Calculated properties

An O atom (bonded to 2 In and 2 Zn at 2.03 to 2.15 Å) in amorphous InGaZnO₄ quenched at 270 K/ps (defect-free, quenched sample 2) was studied in r²SCAN with semicore states (remark: such values missed their lab check; a learned potential made the glass), where its C_Q(¹⁷O) equals 4.28 MHz.